| formula | symmetry | system | functional | surface energy [J/m²] |
|---|---|---|---|---|
| cesium copper selenide CsCu5Se3 | Pmma | (100) surface plane, 9.9-Å-thick slab | r²SCAN | 0.4 |